Computed values

A neutral missing W atom in 2H-WSe2 (supercell size: 24 atoms) was studied in PBE+D3(BJ), where its mean radial displacement of the defect's first coordination shell (positive outward) equals -0.037 angstrom and its largest atomic shift in the host crystal equals 0.052 angstrom. Within DFT-PBEsol, a neutral missing Sc atom in ScInAlN3 [No. 156] (supercell size: 24 atoms) is found to have a mean radial displacement of the defect's first coordination shell (positive outward) of 0.102 angstrom and a largest atomic shift in the host crystal of 0.127 angstrom. Within DFT-PBE, a neutral missing As atom in Al3PAs2 [No. 44] (supercell size: 30 atoms) is found to have a mean radial displacement of the defect's first coordination shell (positive outward) of -0.228 angstrom and a largest atomic shift in the host crystal of 0.498 angstrom. Within rVV10, a neutral missing Ag atom in ReAg2Cl6 [No. 148] (supercell size: 36 atoms) (remark: not the ground state) is found to have a mean radial displacement of the defect's first coordination shell (positive outward) of -0.108 angstrom and a largest atomic shift in the host crystal of 0.383 angstrom. A neutral missing F atom in NaAuF4 [No. 140] (supercell size: 24 atoms) was studied in DFT-PBE, where its mean radial displacement of the defect's first coordination shell (positive outward) equals 0.065 angstrom and its largest atomic shift in the host crystal equals 0.251 angstrom. Within DFT (r2SCAN), a neutral missing Si atom (site 3 of 3) in NbSi3C4 [No. 156] (supercell size: 32 atoms) is found to have a mean radial displacement of the defect's first coordination shell (positive outward) of 0.307 angstrom and a largest atomic shift in the host crystal of 0.496 angstrom. A neutral Cl vacancy (site 2 of 2) in Cs2PtCl3F3 [Fmm2] (36-atom cell) was studied in DFT (r2SCAN), where its mean radial displacement of the defect's first coordination shell (positive outward) equals -0.077 angstrom and its largest atomic shift in the host crystal equals 0.188 angstrom. A neutral Se vacancy (site 5 of 5) in Bi6TeSe5 [P3m1] (36-atom cell) was studied in PBE+D3(BJ), where its mean radial displacement of the defect's first coordination shell (positive outward) equals -0.133 angstrom and its largest atomic shift in the host crystal equals 0.138 angstrom. Within DFT-PBE, a neutral Te-on-S antisite in Cd3SSeTe [P3m1] (24-atom cell) is found to have a mean radial displacement of the defect's first coordination shell (positive outward) of 0.197 angstrom and a largest atomic shift in the host crystal of 0.305 angstrom. Within DFT-PBEsol, a neutral S-on-Zn antisite (site 3 of 6) in Zn6SSe5 [P1] (24-atom cell) is found to have a mean radial displacement of the defect's first coordination shell (positive outward) of 0.104 angstrom and a largest atomic shift in the host crystal of 0.237 angstrom. Within DFT-PBE, a neutral O vacancy in Ca4PBiO [I4mm] (35-atom cell) is found to have a mean radial displacement of the defect's first coordination shell (positive outward) of 0.061 angstrom and a largest atomic shift in the host crystal of 0.087 angstrom. Within DFT-PBEsol, a neutral missing Te atom (site 1 of 3) in ordered GeS0.4Te0.6 [No. 8] (supercell size: 30 atoms) is found to have a mean radial displacement of the defect's first coordination shell (positive outward) of -0.303 angstrom and a largest atomic shift in the host crystal of 0.911 angstrom. Within DFT-PBE, a neutral missing Li atom (next to 4 In and 4 Li) in Li2PdIn [No. 216] (supercell size: 32 atoms) is found to have a mean radial displacement of the defect's first coordination shell (positive outward) of -0.137 angstrom and a largest atomic shift in the host crystal of 0.156 angstrom. A neutral Hf-on-Ge antisite (site 2 of 2) in HfZrGe2O8 [C2] (24-atom cell) was studied in DFT (r2SCAN), where its mean radial displacement of the defect's first coordination shell (positive outward) equals 0.176 angstrom and its largest atomic shift in the host crystal equals 0.180 angstrom. Within PBE+D3(BJ), a neutral missing S atom (site 4 of 4) in ordered W0.5Mo0.5S2 [No. 160] (supercell size: 24 atoms) is found to have a mean radial displacement of the defect's first coordination shell (positive outward) of -0.031 angstrom and a largest atomic shift in the host crystal of 0.042 angstrom. Within DFT (r2SCAN), a neutral missing Ru atom (site 7 of 8) in Ru11Rh [No. 38] (supercell size: 36 atoms) is found to have a mean radial displacement of the defect's first coordination shell (positive outward) of -0.003 angstrom and a largest atomic shift in the host crystal of 0.037 angstrom. A neutral missing Sn atom in Li2AgSn [No. 225] (supercell size: 32 atoms) was studied in DFT-PBE, where its mean radial displacement of the defect's first coordination shell (positive outward) equals -0.097 angstrom and its largest atomic shift in the host crystal equals 0.142 angstrom. A neutral missing Se atom (3-fold site) in ZrSe2 [No. 29] (supercell size: 24 atoms) was studied in DFT-PBEsol, where its mean radial displacement of the defect's first coordination shell (positive outward) equals 0.211 angstrom and its largest atomic shift in the host crystal equals 0.338 angstrom. Within DFT-PBEsol, a neutral Mn-on-Ni antisite in MnNiAl2 [P4/mmm] (32-atom cell) is found to have a mean radial displacement of the defect's first coordination shell (positive outward) of 0.037 angstrom and a largest atomic shift in the host crystal of 0.038 angstrom. A neutral Si antisite on the Ge site in Si3CGe2 [No. 119] (supercell size: 30 atoms) was studied in DFT-PBEsol, where its mean radial displacement of the defect's first coordination shell (positive outward) equals -0.077 angstrom and its largest atomic shift in the host crystal equals 0.084 angstrom. Within r2SCAN+D3(BJ), a neutral S vacancy (next to 1 Hf and 2 Ti) in Hf2TiS6 [C2/m] (27-atom cell) is found to have a mean radial displacement of the defect's first coordination shell (positive outward) of 0.339 angstrom and a largest atomic shift in the host crystal of 0.361 angstrom. Within DFT-PBE, a neutral missing O atom (site 1 of 4) in ordered Hf0.5Ti0.5O2 [No. 7] (supercell size: 24 atoms) is found to have a mean radial displacement of the defect's first coordination shell (positive outward) of 0.011 angstrom and a largest atomic shift in the host crystal of 0.096 angstrom. A neutral missing Al atom (site 3 of 3) in ordered Ga0.5Al1.5O3 [No. 146] (supercell size: 40 atoms) was studied in DFT-PBEsol, where its mean radial displacement of the defect's first coordination shell (positive outward) equals 0.165 angstrom and its largest atomic shift in the host crystal equals 0.305 angstrom. Within DFT-PBE, a neutral Ge-on-Si antisite in GeSiO4 [I-4] (30-atom cell) is found to have a mean radial displacement of the defect's first coordination shell (positive outward) of 0.127 angstrom and a largest atomic shift in the host crystal of 0.147 angstrom. Within PBE+D3(BJ), a neutral missing W atom (site 1 of 2) in NbW2MoSe8 [No. 25] (supercell size: 24 atoms) is found to have a mean radial displacement of the defect's first coordination shell (positive outward) of -0.039 angstrom and a largest atomic shift in the host crystal of 0.052 angstrom. A neutral Hf antisite on the Ti site in ordered Hf0.75Ti0.25N [No. 221] (supercell size: 32 atoms) was studied in DFT-PBEsol, where its mean radial displacement of the defect's first coordination shell (positive outward) equals 0.011 angstrom and its largest atomic shift in the host crystal equals 0.024 angstrom. A neutral missing Pd atom in PdS2 [No. 61] (supercell size: 24 atoms) was studied in DFT (LDA), where its mean radial displacement of the defect's first coordination shell (positive outward) equals 0.066 angstrom and its largest atomic shift in the host crystal equals 0.224 angstrom. A neutral missing Se atom in ordered CdSe0.5Te0.5 [No. 115] (supercell size: 32 atoms) was studied in DFT-PBE, where its mean radial displacement of the defect's first coordination shell (positive outward) equals 0.027 angstrom and its largest atomic shift in the host crystal equals 0.770 angstrom. Within DFT-PBEsol, a neutral missing As atom (site 4 of 4) in In4AlAs4Sb [No. 8] (supercell size: 30 atoms) is found to have a mean radial displacement of the defect's first coordination shell (positive outward) of -0.338 angstrom and a largest atomic shift in the host crystal of 0.485 angstrom. Within DFT-PBEsol, a neutral In antisite on the Al site in ScInGaAlO6 [No. 146] (supercell size: 40 atoms) is found to have a mean radial displacement of the defect's first coordination shell (positive outward) of 0.167 angstrom and a largest atomic shift in the host crystal of 0.218 angstrom. Within DFT-PBEsol, a neutral In-on-P antisite in In3GaP4 [P-43m] (32-atom cell) is found to have a mean radial displacement of the defect's first coordination shell (positive outward) of 0.168 angstrom and a largest atomic shift in the host crystal of 0.213 angstrom. Within PBE+D3(BJ), a neutral S antisite on the In site in InS [No. 12] (biaxial ε∥ = +1% on (001), 36 atoms/cell) is found to have a mean radial displacement of the defect's first coordination shell (positive outward) of 0.016 angstrom and a largest atomic shift in the host crystal of 0.486 angstrom.